DFT results

1. monoclinic Ag₂CdSSe₃Sn (space group Pc): the study of doping limits (r2SCAN+rVV10, against HSE06's band edges) p-type Fermi-level pinning energy above the valence-band maximum 0.45 eV, E_CBM − E_pin for n-type doping 0.12 eV
2. orthorhombic SSb₂Se₂ (space group Pnma): the study of doping limits (r2SCAN+rVV10, against HSE06's band edges) p-type Fermi-level pinning energy above the valence-band maximum 0.19 eV, E_CBM − E_pin for n-type doping 0.346 eV
3. tetragonal O₃PbTi (space group P4mm): the study of doping limits (r2SCAN+rVV10, against HSE06's band edges) p-type Fermi-level pinning energy above the valence-band maximum 0.25 eV, E_CBM − E_pin for n-type doping 0.36 eV
4. orthorhombic BeO₂Zn (space group Pna2₁): the study of doping limits (r2SCAN, against HSE06's band edges) p-type Fermi-level pinning energy above the valence-band maximum 0.59 eV, E_CBM − E_pin for n-type doping 0.09 eV, lower of the n-type and p-type doping limits 0.09 eV